Compound & Space group & Case & Method & Remark & Result \\
\hline
orthorhombic GaAgSeS & I2$_1$2$_1$2$_1$, no. 24 & vacant Se site & DD-RSH-CAM & - & (2+/0) transition level above the valence band 1.06 eV; (2+/0) transition level below the conduction band 1.29 eV; (0/-) acceptor level above the valence band 1.87 eV; (0/-) acceptor level below the conduction band 0.48 eV; (-/2-) double acceptor level above the valence band 2.18 eV; (-/2-) double acceptor level below the conduction band 0.17 eV \\
cubic PtRb$_2$Cl$_6$ & Fm-3m, no. 225 & H interstitial & HSE06 & - & (+/0) donor level above the valence band 1.86 eV; (+/0) donor level below the conduction band 1.29 eV; (0/-) acceptor level above the valence band 2.56 eV; (0/-) acceptor level below the conduction band 0.60 eV \\
Hf$_{0.733}$Zn$_{0.267}$Rh & Pm-3m, no. 221 & random substitutional alloy & r2SCAN & The cell didn't keep the structure that is given, since it was strained by 7%, so its values are those of a distorted form & mean bond length d$_{av}$(Hf–Rh) 2.77 angstrom; mean bond length d$_{av}$(Zn–Rh) 2.77 angstrom \\
V4GaC3 & P63/mmc & (10-11) surface, ending in V over C (out of VC), Ga (out of VGa), V (out of VGa), V, V, C, C, VC, VGa, C, V (out of VGa) and V and, on the other side, ending in Ga (out of VGa) over V, V, C, VC, Ga (out of VGa), C, V (out of VGa), V, V (out of VC), V, C, C, C and VC & r2SCAN & - & average surface formation energy 2.29 J m⁻²; mean tensile surface stress averaged over in-plane directions 3.6 N/m \\
rhombohedral ordered Mg$_{0.5}$Cd$_{0.5}$Se & R3m, no. 160 & H interstitial & DD-RSH-CAM & - & (+/-) transition level above the valence band 2.11 eV; (+/-) transition level below the conduction band 0.91 eV \\
ZrGe0.9Si0.1O4 & I41/a & random alloy & r2SCAN & - & average volume per atom 10.4 Å3/atom \\
triclinic InCs$_3$P$_2$ & P-1, no. 2 & (110) surface plane, terminated by Cs over Cs and 2 Cs & r²SCAN+rVV10 & - & surface energy γ 0.26 J m⁻² \\
MgCdGe2As4 & I-4 & (001) surface, ending in half a plane of As over MgGe, from the bulk band edges & r²SCAN+rVV10 & - & IP 5.26 eV \\
tetragonal Cd$_2$OSe & I-42d, no. 122 & H interstitial & r²SCAN with HSE06 band edges & - & (+/0) donor level above the valence band 0.83 eV; (+/0) donor level below the conduction band 0.01 eV \\
trigonal InScAg$_2$O$_4$ & P-3m1, no. 164 & hole trapped by its own lattice distortion & r2SCAN & no self-trapped carrier was found & polaron binding energy 0.00 eV \\
Ba4Sn2O & P21/m & (110) surface, ending in Ba over Ba and Sn & r2SCAN & - & E$_{vac}$ − E$_F$ 2.03 eV \\
rhombohedral Bi$_3$Se$_4$ & R-3m, no. 166 & isolated As solute atom & r²SCAN+rVV10 & it replaces Se & enthalpy of solution at saturation -0.37 eV; volume change -8.1 Å³ per solute atom \\
rhombohedral GaInZn$_3$O$_6$ & R3m, no. 160 & Fe incorporated on the Zn sublattice, at (0, 0, 0.12) on Wyckoff site 3a, growth optimized to form this defect & r²SCAN with HSE06 band edges & further charges may be stable & ΔH$_f$ (E$_F$ = E$_{VBM}$ + E$_g$/2) -0.99 eV \\
rutile TiO$_2$ & - & Ga incorporated on the Ti sublattice complexed with Mg incorporated on the Ti sublattice & HSE06 & sensitive to the host's soft mode & binding energy E$_b$ for Ga$_\text{Ti}^{-}$ + Mg$_\text{Ti}^{2-}$ ⇌ (Ga$_\text{Ti}$–Mg$_\text{Ti}$)$^{3-}$ (energy cost of separating the pair) 0.07 eV \\
CsCl-type RhIn & Pm-3m & (100) surface, ending in half a plane of In over Rh & r2SCAN & - & surface energy γ 1.53 J m⁻² \\
Nb$_{0.75}$V$_{0.25}$As$_2$ & C2/m, no. 12 & random substitutional alloy & r2SCAN & - & average volume per atom 17.7 Å3/atom \\
tetragonal In$_3$MgSr & I-4m2, no. 119 & (001) surface plane, terminated by half a layer of Sr over In & r2SCAN & - & tensile surface stress τ averaged over in-plane directions 0.8 N/m \\
wurtzite BeO & - & interstitial Cu diffusion, 1+ charge state & CCSD(T) embedded in RPA+ & this method missed its lab check & diffusion barrier in the (0 0 1) plane 0.45 eV \\
Zn0.625Mg0.375GeAs2 & I-42d & random alloy & r2SCAN & - & average volume per atom 23.3 Å3/atom \\
wurtzite ZnO & - & Mg incorporated on the Zn sublattice complexed with Na incorporated on the Zn sublattice & HSE06 & a level of Mg_Zn–Na_Zn(0) may be missing; a level of Na_Zn may be missing & binding energy E$_b$ for Fermi energy at the valence band edge (energy cost of separating the pair) 0.07 eV; binding energy E$_b$ for neutral pair from neutral constituents (energy cost of separating the pair) 0.07 eV \\
SrC2O2N2 & R3c & self-trapped electron & r2SCAN & - & polaron binding energy 0.60 eV; level position below the CBM 1.90 eV; lattice deformation energy 1.30 eV \\
trigonal MgCa$_2$O$_3$ & P-3m1, no. 164 & self-trapped electron polaron & r2SCAN & no self-trapped carrier was found & polaron binding energy 0.00 eV \\
CaPtSi3 & I4mm & - & r2SCAN & - & DOS at the Fermi level (SOC included) 0.26 per eV per atom; atomisation energy per atom including spin-orbit effects 4.92 eV per atom \\
monoclinic TaFeSr$_2$O$_6$ & P2$_1$/c, no. 14 & (010) surface plane, terminated by 2 O over Sr$_2$FeTaO$_2$ & r²SCAN+U & - & out-of-plane displacement of outer oxygen atoms (positive away from the slab centre) -0.32 angstrom \\